Calculated properties

| crystal | space group | case | theory | remark | result |
|---|---|---|---|---|---|
| MgPd$_{5}$Zn$_{2}$ (100) | I4/mmm | slab thickness = 6.1 Å | DFT-PBEsol | - | work function 4.74 eV |
| ordered GaP$_{0.5}$As$_{0.5}$ (010) | P2$_{1}$/m | slab thickness = 9.8 Å | PET-OMAD-S (machine-learned potential) | - | surface energy 0.75 J/m2 |
| Sc3GaO | Cmcm | - | GAM | doubtful: it includes the strain energy of another functional's geometry | energy of formation -1.28 eV/atom |
| Ca4Mg3 | R-3 | - | DFT-PBEsol | - | volume 31.7 Å³/atom |
| InRhF$_{6}$ | C2/m | - | SCAN | doubtful | mean electron mass 1.81 m_e |
| Mn$_{2}$Fe$_{2}$Co (010) | Fmmm | slab thickness = 5.9 Å | DFT-PBEsol | doubtful | surface energy 2.79 J/m2 |
| Sn$_{5}$Si$_{6}$Ge | P1 | - | mBEEF | doubtful: it includes the strain energy of another functional's geometry | energy of formation 0.32 eV/atom |
| IrPt2NiAl4 | Fmm2 | - | DFT-r2SCAN | - | lattice constant a 5.785 Å; lattice constant b 5.786 Å; lattice constant c 12.99 Å; density 11.44 g/cm³; mean distance to the nearest neighbour 2.538 Å; mean distance from Pt to its 12 nearest neighbours 2.709 Å |
| Cs$_{4}$CuBr$_{3}$ | Cmmm | - | DFT-PBEsol | - | elastic Debye temperature 108.3 K |
| LaTa$_{2}$Ru$_{3}$ | P4/mmm | neutral ruthenium interstitial ($\mathrm{Ru_{i}}$), 24-site supercell | DFT-r2SCAN | - | largest shift of a host atom 0.435 Å |
| Sr$_{3}$CaIr$_{2}$Au$_{2}$In$_{8}$ | Cm | - | DFT-r2SCAN | - | mean distance from Sr to its 13 nearest neighbours 3.463 Å; mean distance from Ca to its 13 nearest neighbours 3.402 Å |
| Fe2IrRh6 | C2/m | (001) surface, 6.4 Å film | DFT-r2SCAN | - | surface energy 2.24 J/m2 |